crystal, system, theory, remark, result
amorphous In-Ga-Zn oxide (In:Ga:Zn = 1:2:1), "O atom (neighbours Ga at 1.86 Å (which has 4 O), Ga at 1.88 Å (4 O), Zn at 2.11 Å (4 O); 2.43 Å from the defect) at interstitial H (charge 0; as H on metal; nearest metals Zn at 1.8 Å, Ga at 2.5 Å, Ga at 2.9 Å, Ga at 3.0 Å and Ga at 3.1 Å)", r2SCAN meta-GGA, a learned potential made the glass; this form is never the stable one in HSE06, site-projected s spin magnetisation (PAW sphere) 0.005 electrons; atomic p spin population (PAW sphere) 0.064 electrons
"InGaZnO4 (amorphous, low density, 5.53 g/cm³)", "O atom (neighbours Ga at 1.98 Å (which has 5 O), Zn at 2.03 Å (4 O), Zn at 2.07 Å (4 O), In at 2.17 Å (6 O); 2.48 Å from the defect) at interstitial H (charge 0; as H on metal; nearest metals Zn at 1.7 Å, Zn at 1.7 Å, Ga at 3.0 Å, Zn at 3.3 Å and In at 3.4 Å)", r2SCAN meta-GGA, a learned potential made the glass; the structure isn't a minimum in HSE06; this form is never the stable one in HSE06, site-projected s spin magnetisation (PAW sphere) 0.005 electrons; atomic p spin population (PAW sphere) 0.093 electrons
amorphous gallium-zinc oxide (1:5 Ga:Zn), "Zn atom (neighbours O at 1.95, 1.97, 1.98 and 2.10 Å; nearest metal Zn at 2.69 Å; 5.27 Å from the defect) at an O vacancy (charge +1; the missing O was bonded to 4 Zn; nearest metals Zn at 1.8 Å, Zn at 1.9 Å, Zn at 2.4 Å, Zn at 3.0 Å and Zn at 3.1 Å)", HSE06 on r2SCAN geometries, a learned potential made the glass; this form is never the stable one in HSE06, site-projected s spin magnetisation (PAW sphere) 0.002 electrons; atomic p spin population (PAW sphere) 0.002 electrons; local d spin magnetization in the PAW sphere 0.001 electrons
amorphous In-Ga-Zn oxide (In:Ga:Zn = 2:1:3), "In atom (neighbours O at 2.15, 2.20, 2.20 and 2.30 Å; nearest metal Zn at 2.64 Å; 3.83 Å from the defect) with the most spin in its sphere at an O vacancy (charge +1; the missing O was bonded to 3 In and 1 Zn; nearest metals In at 2.3 Å, In at 2.4 Å, Zn at 2.5 Å, In at 2.8 Å and Ga at 3.0 Å)", r2SCAN meta-GGA, a learned potential made the glass; this form is never the stable one in HSE06, site-projected s spin magnetisation (PAW sphere) 0.150 electrons; atomic p spin population (PAW sphere) 0.101 electrons; local d spin magnetization in the PAW sphere 0.002 electrons
amorphous indium-zinc oxide (2:1 In:Zn), "In atom (neighbours O at 2.12, 2.15, 2.16, 2.17 and 2.19 Å; nearest metal Zn at 3.05 Å; 4.79 Å from the defect) at an O vacancy (charge +1; the missing O was bonded to 2 In and 1 Zn; nearest metals Zn at 2.0 Å, In at 2.0 Å, In at 2.0 Å, In at 3.6 Å and Zn at 3.6 Å)", LAK on r2SCAN geometries, a learned potential made the glass; the structure isn't a minimum in HSE06; it may ionize in a larger cell; this form is never the stable one in HSE06, site-projected s spin magnetisation (PAW sphere) 0.002 electrons; atomic p spin population (PAW sphere) 0.000 electrons; local d spin magnetization in the PAW sphere 0.000 electrons
a-In–Ga–Zn–O with cation ratio In:Ga:Zn = 1:1:2, "In atom (neighbours O at 2.11, 2.11, 2.11 and 2.17 Å; nearest metal Zn at 3.07 Å; 2.05 Å from the defect) with the most spin in its sphere at an O vacancy (charge +1; the missing O was bonded to 1 In, 1 Ga and 2 Zn; nearest metals Zn at 1.8 Å, In at 2.0 Å, Zn at 2.3 Å, Ga at 2.5 Å and Zn at 3.2 Å)", r2SCAN meta-GGA, a learned potential made the glass; it may ionize in a larger cell; this form is never the stable one in HSE06, site-projected s spin magnetisation (PAW sphere) 0.073 electrons; atomic p spin population (PAW sphere) 0.038 electrons; local d spin magnetization in the PAW sphere 0.010 electrons
amorphous In-Zn oxide (In:Zn = 1:5), "O atom (neighbours Zn at 1.97 Å (which has 3 O), Zn at 1.97 Å (4 O), Zn at 2.11 Å (4 O), In at 2.15 Å (5 O); 3.37 Å from the defect) at an O vacancy (charge +1; the missing O was bonded to 1 In and 3 Zn; nearest metals Zn at 1.7 Å, Zn at 2.3 Å, Zn at 2.4 Å, In at 2.6 Å and Zn at 3.3 Å)", r2SCAN meta-GGA, a learned potential made the glass; this form is never the stable one in HSE06, site-projected s spin magnetisation (PAW sphere) 0.006 electrons; atomic p spin population (PAW sphere) 0.069 electrons
a-In–Ga–Zn–O with cation ratio In:Ga:Zn = 2:1:2, "Ga atom (neighbours O at 1.81, 1.85, 1.90 and 1.93 Å; nearest metal Zn at 3.09 Å; 4.44 Å from the defect) at an O vacancy (charge +1; the missing O was bonded to 2 Ga and 1 Zn; nearest metals Ga at 1.6 Å, Zn at 2.2 Å, Ga at 2.7 Å, Zn at 2.9 Å and Ga at 3.4 Å)", r2SCAN meta-GGA, a learned potential made the glass; this form is never the stable one in HSE06, site-projected s spin magnetisation (PAW sphere) 0.005 electrons; atomic p spin population (PAW sphere) 0.004 electrons; local d spin magnetization in the PAW sphere 0.002 electrons
amorphous gallium-zinc oxide (1:1 Ga:Zn), "Zn atom (neighbours O at 1.90, 1.97 and 1.99 Å; nearest metal Ga at 2.90 Å; 1.87 Å from the defect) with the most spin in its sphere at an O vacancy (charge +1; the missing O was bonded to 1 Ga and 3 Zn; nearest metals Zn at 1.9 Å, Zn at 1.9 Å, Ga at 2.0 Å, Zn at 2.1 Å and Zn at 3.7 Å)", LAK on r2SCAN geometries, a learned potential made the glass; this form is never the stable one in HSE06, site-projected s spin magnetisation (PAW sphere) 0.029 electrons; atomic p spin population (PAW sphere) 0.034 electrons; local d spin magnetization in the PAW sphere 0.008 electrons
amorphous indium-gallium oxide (2:1 In:Ga), "In atom (neighbours O at 2.09, 2.10, 2.12, 2.18 and 2.36 Å; nearest metal Ga at 2.89 Å; 5.04 Å from the defect) at an O vacancy (charge +1; the missing O was bonded to 2 In and 1 Ga; nearest metals Ga at 1.9 Å, In at 2.0 Å, In at 2.7 Å, In at 3.3 Å and In at 3.5 Å)", r2SCAN meta-GGA, a learned potential made the glass; it may ionize in a larger cell; this form is never the stable one in HSE06, site-projected s spin magnetisation (PAW sphere) 0.006 electrons; atomic p spin population (PAW sphere) 0.002 electrons; local d spin magnetization in the PAW sphere 0.001 electrons
Ga2O3 in the amorphous state, "Ga atom (neighbours O at 1.84, 1.90, 1.93 and 2.03 Å; nearest metal Ga at 3.11 Å; 1.94 Å from the defect) at an O vacancy holding one H (charge 0; as H on metal; the missing O was bonded to 3 Ga; nearest metals Ga at 1.8 Å, Ga at 1.8 Å, Ga at 1.9 Å, Ga at 3.1 Å and Ga at 3.7 Å)", r2SCAN meta-GGA, a learned potential made the glass; this form is never the stable one in HSE06, site-projected s spin magnetisation (PAW sphere) 0.003 electrons; atomic p spin population (PAW sphere) 0.003 electrons; local d spin magnetization in the PAW sphere 0.001 electrons
amorphous gallium-zinc oxide (5:1 Ga:Zn), "Ga atom (neighbours O at 1.79, 1.84, 1.89 and 1.92 Å; nearest metal Ga at 3.01 Å; 4.45 Å from the defect) at an O vacancy holding one H (charge 0; as H on metal; the missing O was bonded to 3 Ga; nearest metals Ga at 1.7 Å, Ga at 1.8 Å, Ga at 2.4 Å, Ga at 3.4 Å and Ga at 3.7 Å)", r2SCAN meta-GGA, a learned potential made the glass; this form is never the stable one in HSE06, site-projected s spin magnetisation (PAW sphere) 0.001 electrons; atomic p spin population (PAW sphere) 0.002 electrons; local d spin magnetization in the PAW sphere 0.001 electrons
amorphous gallium-zinc oxide (1:2 Ga:Zn), "Zn atom (neighbours O at 1.87, 1.91 and 1.92 Å; nearest metal Ga at 2.84 Å; 2.53 Å from the defect) at an O vacancy holding one H (charge 0; as H on metal; the missing O was bonded to 2 Ga and 1 Zn; nearest metals Zn at 1.9 Å, Ga at 2.0 Å, Ga at 2.0 Å, Zn at 2.5 Å and Ga at 3.3 Å)", HSE06 on r2SCAN geometries, a learned potential made the glass; it may ionize in a larger cell; this form is never the stable one in HSE06, site-projected s spin magnetisation (PAW sphere) 0.013 electrons; atomic p spin population (PAW sphere) 0.030 electrons; local d spin magnetization in the PAW sphere 0.013 electrons
amorphous indium-gallium oxide (1:2 In:Ga), "In atom (neighbours O at 2.05, 2.13, 2.14, 2.21, 2.34 and 2.41 Å; nearest metal In at 3.09 Å; 5.46 Å from the defect) at an O vacancy (charge +1; the missing O was bonded to 2 In and 1 Ga; nearest metals Ga at 1.9 Å, In at 2.1 Å, In at 2.7 Å, Ga at 3.5 Å and Ga at 3.5 Å)", HSE06 on r2SCAN geometries, a learned potential made the glass; this form is never the stable one in HSE06, site-projected s spin magnetisation (PAW sphere) 0.001 electrons; atomic p spin population (PAW sphere) 0.001 electrons; local d spin magnetization in the PAW sphere 0.001 electrons
a-In–Ga–Zn–O with cation ratio In:Ga:Zn = 2:1:1, "O atom (neighbours Ga at 1.93 Å (which has 4 O), In at 2.16 Å (5 O), In at 2.25 Å (6 O), In at 2.38 Å (4 O); 2.67 Å from the defect) at an O vacancy (charge +1; the missing O was bonded to 3 In and 1 Zn; nearest metals In at 1.4 Å, In at 2.5 Å, In at 2.6 Å, Zn at 2.6 Å and Zn at 3.6 Å)", HSE06 on r2SCAN geometries, a learned potential made the glass; it may ionize in a larger cell; this form is never the stable one in HSE06, site-projected s spin magnetisation (PAW sphere) 0.013 electrons; atomic p spin population (PAW sphere) 0.043 electrons
amorphous indium-gallium oxide (1:5 In:Ga), "H atom (neighbours Ga at 2.18 Å (which has 4 O); nearest O at 2.46 and 2.51 Å) with the most spin in its sphere at interstitial H (charge 0; as H on metal; nearest metals Ga at 2.2 Å, Ga at 2.9 Å, In at 3.1 Å, Ga at 3.3 Å and Ga at 3.3 Å)", r2SCAN meta-GGA, a learned potential made the glass; the structure isn't a minimum in HSE06; this form is never the stable one in HSE06, site-projected s spin magnetisation (PAW sphere) 0.348 electrons
amorphous indium-gallium oxide (1:1 In:Ga), "In atom (neighbours O at 2.05, 2.09, 2.12, 2.18 and 2.19 Å; nearest metal Ga at 3.12 Å; 4.66 Å from the defect) at an O vacancy (charge +1; the missing O was bonded to 3 Ga; nearest metals Ga at 1.8 Å, Ga at 2.5 Å, Ga at 2.7 Å, In at 3.0 Å and Ga at 3.3 Å)", HSE06 on r2SCAN geometries, a learned potential made the glass; it may ionize in a larger cell; this form is never the stable one in HSE06, site-projected s spin magnetisation (PAW sphere) 0.006 electrons; atomic p spin population (PAW sphere) 0.002 electrons; local d spin magnetization in the PAW sphere 0.001 electrons
amorphous In-Ga-Zn oxide (In:Ga:Zn = 2:3:1), "Ga atom (neighbours O at 1.81, 1.81, 1.86 and 1.88 Å; nearest metal Zn at 3.15 Å; 4.67 Å from the defect) at an O vacancy (charge +1; the missing O was bonded to 2 Ga and 1 Zn; nearest metals Ga at 1.8 Å, Ga at 1.8 Å, Zn at 2.7 Å, Ga at 3.5 Å and Zn at 3.5 Å)", r2SCAN meta-GGA, a learned potential made the glass; this form is never the stable one in HSE06, site-projected s spin magnetisation (PAW sphere) 0.002 electrons; atomic p spin population (PAW sphere) 0.003 electrons; local d spin magnetization in the PAW sphere 0.001 electrons
a-In–Ga–Zn–O with cation ratio In:Ga:Zn = 3:1:2, "In atom (neighbours O at 2.08, 2.14, 2.16, 2.18 and 2.25 Å; nearest metal In at 3.27 Å; 4.51 Å from the defect) at an O vacancy (charge +1; the missing O was bonded to 2 In and 1 Ga; nearest metals In at 1.9 Å, In at 2.1 Å, Ga at 2.3 Å, In at 3.3 Å and In at 3.7 Å)", r2SCAN meta-GGA, a learned potential made the glass; it may ionize in a larger cell; this form is never the stable one in HSE06, site-projected s spin magnetisation (PAW sphere) 0.005 electrons; atomic p spin population (PAW sphere) 0.002 electrons; local d spin magnetization in the PAW sphere 0.001 electrons
a-In–Ga–Zn–O with cation ratio In:Ga:Zn = 1:4:1, "In atom (neighbours O at 2.07, 2.11, 2.16, 2.25 and 2.37 Å; nearest metal Zn at 3.15 Å; 6.42 Å from the defect) at an O vacancy holding one H (charge 0; as H on metal; the missing O was bonded to 3 Ga; nearest metals Ga at 1.8 Å, Ga at 2.0 Å, Ga at 2.3 Å, In at 2.9 Å and Zn at 3.1 Å)", HSE06 on r2SCAN geometries, a learned potential made the glass; the structure isn't a minimum in HSE06; this form is never the stable one in HSE06, site-projected s spin magnetisation (PAW sphere) 0.002 electrons; atomic p spin population (PAW sphere) 0.001 electrons; local d spin magnetization in the PAW sphere 0.000 electrons
amorphous In-Ga-Zn oxide (In:Ga:Zn = 1:3:6), "O atom (neighbours Ga at 1.88 Å (which has 4 O), Zn at 2.00 Å (3 O), Zn at 2.05 Å (4 O), Zn at 2.38 Å (5 O); 2.46 Å from the defect) at an O vacancy (charge +1; the missing O was bonded to 1 Ga and 3 Zn; nearest metals Zn at 1.7 Å, Zn at 1.9 Å, Zn at 2.2 Å, Zn at 2.9 Å and Ga at 2.9 Å)", LAK on r2SCAN geometries, a learned potential made the glass; this form is never the stable one in HSE06, site-projected s spin magnetisation (PAW sphere) 0.004 electrons; atomic p spin population (PAW sphere) 0.032 electrons
amorphous In-Zn oxide (In:Zn = 1:2), "O atom (neighbours Zn at 1.93 Å (which has 3 O), Zn at 1.96 Å (4 O), Zn at 1.98 Å (4 O), In at 2.35 Å (6 O); 2.64 Å from the defect) at interstitial H (charge 0; as H on metal; nearest metals Zn at 1.8 Å, Zn at 1.8 Å, In at 3.0 Å, In at 3.1 Å and Zn at 3.2 Å)", LAK on r2SCAN geometries, a learned potential made the glass; the structure isn't a minimum in HSE06; this form is never the stable one in HSE06, site-projected s spin magnetisation (PAW sphere) 0.003 electrons; atomic p spin population (PAW sphere) 0.081 electrons
a-In–Ga–Zn–O with cation ratio In:Ga:Zn = 3:2:1, "In atom (neighbours O at 2.09, 2.11, 2.13, 2.17, 2.40 and 2.55 Å; nearest metal Zn at 2.80 Å; 4.37 Å from the defect) at an O vacancy (charge +1; the missing O was bonded to 1 In, 1 Ga and 1 Zn; nearest metals In at 2.2 Å, Ga at 2.5 Å, Zn at 2.6 Å, Zn at 2.7 Å and In at 3.4 Å)", HSE06 on r2SCAN geometries, a learned potential made the glass; it may ionize in a larger cell; this form is never the stable one in HSE06, site-projected s spin magnetisation (PAW sphere) 0.010 electrons; atomic p spin population (PAW sphere) 0.000 electrons; local d spin magnetization in the PAW sphere 0.000 electrons
a-In–Ga–Zn–O with cation ratio In:Ga:Zn = 3:1:1, "In atom (neighbours O at 2.06, 2.09, 2.11, 2.13 and 2.16 Å; nearest metal In at 3.20 Å; 2.17 Å from the defect) at an O vacancy (charge +1; the missing O was bonded to 2 In, 1 Ga and 1 Zn; nearest metals Ga at 1.6 Å, In at 2.2 Å, In at 2.3 Å, Zn at 2.6 Å and Ga at 3.2 Å)", LAK on r2SCAN geometries, a learned potential made the glass; the structure isn't a minimum in HSE06; it may ionize in a larger cell; this form is never the stable one in HSE06, site-projected s spin magnetisation (PAW sphere) 0.002 electrons; atomic p spin population (PAW sphere) -0.001 electrons; local d spin magnetization in the PAW sphere 0.002 electrons